First-principles data

Formula, Method, Remark, E° vs SHE [V]
aqueous [Ni(NH3)4(H2O)2]³⁺ + e⁻ → [Ni(NH3)4(H2O)2]²⁺, ωB97M-V/SMD//B3LYP-D4 with 12 explicit outer waters, the method's mean absolute error on like measurements is 0.19 V, 1.77
the aqueous half-reaction [WO2Cl2(OH)2]²⁻ + e⁻ ⇌ [WO3Cl2]³⁻ + H2O, ωB97M-V/SMD//B3LYP-D4 with no outer waters and a literature proton hydration energy, this method missed its lab check; the method's mean absolute error on like measurements is 0.49 V, -2.25
half-reaction [TiCl3(OH)(H2O)2](aq) + H⁺(aq) + e⁻ ⇌ [TiCl3(H2O)3](aq), PBE0-D3(BJ)/SMD//B3LYP-D4 with 12 explicit outer waters, the method's mean absolute error on like measurements is 0.19 V, 0.20
[TiF(OH)3(H2O)2]/[TiF(OH)3(H2O)2]⁻ couple in aqueous solution, PBE0-D3(BJ)/SMD//B3LYP-D4 with no outer waters and a literature proton hydration energy, the same calculation in ωB97M-V/SMD missed its lab check; the method's mean absolute error on like measurements is 0.38 V, -1.17